Computed values

With r²SCAN, we obtain for TcAg2Zn in P-31m a density of 10.09 g/cm³ and an energy above competing phases of 44 meV/atom.
Calculations on La2TiWS6 in P-1 with r2SCAN+rVV10 yield a density of 5.58 g/cm³, an energy above competing phases of 67 meV/atom, a cohesive energy of 5.85 eV/atom and a states at Fermi level of 0.15 per eV per atom.
Calculations on Al3CrO6 in P321 with r2SCAN+U yield a density of 4.32 g/cm³ and an energy above competing phases of 41 meV/atom.
With r²SCAN, we obtain for Fe4Ge3 in P21/m a density of 7.42 g/cm³, an energy above competing phases of 61 meV/atom, a cohesive energy of 4.32 eV/atom and a states at Fermi level of 0.44 per eV per atom.
With r2SCAN+rVV10, we obtain for As2Te3 in P2_1/c a density of 5.73 g/cm³, an energy above competing phases of 23 meV/atom and a cohesive energy of 2.71 eV/atom. In experiments on As2Te3 (P21/c), the density is 6.1 g/cm³. In experiments on As2Te3 (C2/m), the cohesive energy is 2.64 eV per atom (heats of formation).
Calculations on AlSn2Se5F in P2_1/c with r2SCAN+rVV10 yield a density of 5.33 g/cm³, an energy above competing phases of 51 meV/atom and a cohesive energy of 3.79 eV/atom.
With r2SCAN+rVV10, we obtain for MoS in R-3m a density of 5.94 g/cm³, an energy above competing phases of 235 meV/atom, a cohesive energy of 5.05 eV/atom and a states at Fermi level of 0.68 per eV per atom.
Calculations on TiTa2O6 in P42/mnm with r2SCAN+U+rVV10 yield a density of 8.00 g/cm³ and an energy above competing phases of 21 meV/atom.